- SnMgLi2Ge2 (No. 160): PET-MAD-S 1.6 (machine-learned potential) volume per atom 21.1 Å^3/atom
- zinc-blende ZnS(110) slab (No. 216), slab thickness = 17.0 Å: PBEsol surface formation energy 0.53 J m⁻²
- beta-MnO2 (P42/mnm), (001) surface, 5.8 Å film: SevenNet-0 (machine-learned potential) (remark: not the ground state) surface formation energy 1.46 J m⁻²
- Ruddlesden-Popper PbBa2O4(001) slab, slab thickness = 19.9 Å: LDA (remark: doubtful: it includes the strain energy of another functional's geometry) surface formation energy 0.84 J m⁻²
- TaAlO4(001) slab (No. 12), slab thickness = 6.2 Å: PBE E_vac − E_VBM 6.81 eV
- MoWTe4 (No. 31): optB86b-vdW N(E) within ~0.4 eV of EF 0.332 states/eV per atom
- NbSiC2 (R3m), (11-20) surface, 8.0 Å film: PBEsol surface formation energy 1.94 J m⁻²
- BVS4 (I-4), (100) surface, 12.6 Å film: PBE (remark: doubtful: it includes the strain energy of another functional's geometry) surface formation energy 0.20 J m⁻²
- MoSeTe (R3m), sheet, 1 layer: PBE+D3(BJ) enthalpy of formation -0.33 eV per atom
- SnCu3(0001) slab (No. 194), slab thickness = 4.3 Å: PBE N(E) within ~0.2 eV of EF 0.498 states/eV per atom
- CuAl (No. 166): vdW-DF enthalpy of formation -0.10 eV per atom [experiment: CuAl (C2/m): formation enthalpy = -9.8 kcal/mol (298 K)]
- PbMg4P2As2 (No. 123), neutral Mg_{Pb} defect, 36-atom supercell: r²SCAN mean outward relaxation of the nearest neighbours around the defect -0.038 Å, maximum host-atom displacement Δr_max 0.179 Å
- ZrVCoSi2 (I-4m2): PBEsol N(E) within ~0.4 eV of EF 0.847 states/eV per atom, spin polarisation of the electronic states near the Fermi level 14.74 %, maximum local spin moment 0.847 μB
- SnSi2Ge3(11-20) slab (No. 156), 6.1 Å slab, dangling bonds saturated with H: r²SCAN EA 3.13 eV
- GaCu2ScO4 (No. 164), neutral Sc_{Cu} defect, 32-atom simulation cell, with respect to the elemental phases: r²SCAN E_form -1.20 eV
- TiSiN2O (No. 8): PBE volumetric mass density 2.990 g/cm3, mean nearest-neighbour (NN) spacing 1.731 Å, a 5.365 Å, unit-cell parameter b 9.617 Å, lattice parameter c 5.239 Å, lattice angle β of the conventional cell 99.61 degrees